Crystal, Symmetry, System, Functional, Remark, Result
transition state for gas-phase ligand exchange between ZrF₄ and SiH₂Cl₂ to give ZrHF₃ and SiHCl₂F, -, "singlet path, step 2 of 2", ωB97X-D3(BJ), -, magnitude of ν_imag 55 1/cm; total Hirshfeld charge of the reactant 1 fragment -0.11 e
"W(NtBu)2(NMe2)2 adsorbed on bare Si0.5Ge0.5(100), with buckled dimers (p(2×2))", -, "coverage 0.41 per nm², intact", r2SCAN+rVV10, "partly dissociated, with a bond stretched by over 18%; one random arrangement of the alloy; some Bader basins are ill defined", "total Bader charge summed over the adsorbate atoms, net of nuclear charge -0.64 e"
amorphous In-Ga-Zn-O (In:Ga:Zn = 1:4:1), -, "O atom (bonded to 1 In and 2 Ga; 3.54 Å from the defect) at interstitial H (charge -1; as H on metal; nearest metals Ga at 1.6 Å, Ga at 2.1 Å, In at 3.1 Å, Ga at 3.3 Å and Ga at 3.4 Å)", r2SCAN meta-GGA, "not checked against measurements; a learned potential made the glass; usually not the lowest form at this charge; includes a lasting rearrangement of the glass; without the cell's charged background, about 0.2 eV higher per unit of positive charge; with the core hole its sign may differ", initial-state contribution to the O 1s binding energy shift from the average over O atoms in the defect-free film 0.06 eV; change in the atom's initial-state O 1s binding energy on introducing the defect -0.06 eV
boron monoarsenide, F4̄3m, "N_As at the B core of the 90° Shockley partial dislocation, Burgers vector 1/6⟨112⟩, line along ⟨110⟩, glide plane (111), core structure: glide set, with the double-period reconstruction, one defect per 13.5 Å of line", dielectric-dependent r2SCAN hybrid on r2SCAN geometries, the same calculation in r2SCAN missed its lab check in Si, binding energy to the dislocation in charge state 0 (positive = attractive) 1.02 eV